With r²SCAN on r²SCAN+rVV10 geometries, we obtain for a surface O atom (bonded to Si, and to Hf of the adsorbate; 0.3 Å below the adsorbate-free surface's top heavy atom) beside the adsorbed product of the step O-HfBr3* + NH3 → O-HfBr2(NH2)* + HBr (earlier: HfBr4 binds at O-H and loses Br as HBr) on OH-terminated α-cristobalite SiO2(101) bearing 4.9 single Si–OH groups per square nanometer (coverage 0.61 per nm²) (remark: the product may have lower forms) a Q_Bader of O (ground state) of -1.44 e and a q_Bader(O) with the core hole (hole charge included) of -0.83 e.